First-principles data

NdNiGe2 (space group Cmcm) | r2SCAN, for the best-conducting or the mean polarisation (remark: above a zero of ε1 at 1.96 eV that is too damped to count) | ħω_p of the lowest plasmon (most conductive polarisation or polarisation average): 15.82 eV
Hf3N4Sc (space group Pm-3m) | r2SCAN, for the best-conducting or the mean polarisation | ħω_p of the lowest plasmon (most conductive polarisation or polarisation average): 2.98 eV
Hf3InN (space group Pm-3m) | r2SCAN, for the best-conducting or the mean polarisation (remark: above a zero of ε1 at 1.37 eV that is too damped to count) | ħω_p of the lowest plasmon (most conductive polarisation or polarisation average): 9.87 eV
AcGa2Ir3 (space group P6/mmm) | r2SCAN, for the best-conducting or the mean polarisation (remark: above a zero of ε1 at 3.38 eV that is too damped to count) | ħω_p of the lowest plasmon (most conductive polarisation or polarisation average): 13.54 eV
Sc5Si6 (space group Cmmm) | r2SCAN, for the best-conducting or the mean polarisation (remark: above a zero of ε1 at 1.32 eV that is too damped to count) | ħω_p of the lowest plasmon (most conductive polarisation or polarisation average): 16.51 eV
Pt3Te2 (space group Cmcm) | r2SCAN, for the best-conducting or the mean polarisation (remark: above a zero of ε1 at 3.21 eV that is too damped to count) | ħω_p of the lowest plasmon (most conductive polarisation or polarisation average): 19.71 eV
SiTi3 (space group P4_2/n), wavelength: 633, thickness: 10 | PBEsol, for the best-conducting or the mean polarisation (remark: above a zero of ε1 at 1.13 eV that is too damped to count) | ħω_p of the lowest plasmon (most conductive polarisation or polarisation average): 17.27 eV
CSnV2 MAX phase (space group P6_3/mmc) | r2SCAN, for the best-conducting or the mean polarisation (remark: above a zero of ε1 at 1.63 eV that is too damped to count) | ħω_p of the lowest plasmon (most conductive polarisation or polarisation average): 17.48 eV
ScSnTi2 (space group Cmcm) | r2SCAN, for the best-conducting or the mean polarisation (remark: above a zero of ε1 at 0.39 eV that is too damped to count) | ħω_p of the lowest plasmon (most conductive polarisation or polarisation average): 15.51 eV
RhSc3Si3 (space group Pnma), wavelength: 555, thickness: 200 | PBEsol, for the best-conducting or the mean polarisation (remark: above a zero of ε1 at 0.17 eV that is too damped to count) | ħω_p of the lowest plasmon (most conductive polarisation or polarisation average): 16.84 eV
Sc3Te4 (space group R3m) | r2SCAN, for the best-conducting or the mean polarisation (remark: above a zero of ε1 at 0.70 eV that is too damped to count) | ħω_p of the lowest plasmon (most conductive polarisation or polarisation average): 16.62 eV
Ga2Sc7Te2 (space group Imm2) | r2SCAN+rVV10, for the best-conducting or the mean polarisation (remark: above a zero of ε1 at 0.49 eV that is too damped to count) | ħω_p of the lowest plasmon (most conductive polarisation or polarisation average): 14.87 eV
Ta5V (space group Cmmm) | r2SCAN, for the best-conducting or the mean polarisation (remark: above a zero of ε1 at 2.08 eV that is too damped to count) | ħω_p of the lowest plasmon (most conductive polarisation or polarisation average): 21.91 eV
MoTa2Ti (space group Immm) | r2SCAN, for the best-conducting or the mean polarisation (remark: above a zero of ε1 at 2.18 eV that is too damped to count) | ħω_p of the lowest plasmon (most conductive polarisation or polarisation average): 10.52 eV
Cu2Si2Zr (space group I4/mmm) | r2SCAN, for the best-conducting or the mean polarisation (remark: above a zero of ε1 at 0.68 eV that is too damped to count) | ħω_p of the lowest plasmon (most conductive polarisation or polarisation average): 17.94 eV
BiNbTi2 (space group P4_2/mmc) | r2SCAN, for the best-conducting or the mean polarisation (remark: above a zero of ε1 at 1.15 eV that is too damped to count) | ħω_p of the lowest plasmon (most conductive polarisation or polarisation average): 18.01 eV